With DFT (PBE), we obtain for YAl3N4 [No. 221] (constrained to the YSc3N4 lattice) a conduction-band effective mass of 0.06 m_e.

With LAK, we obtain for PbCaTi2O6 [No. 123] a conduction-band effective mass of 0.70 m_e.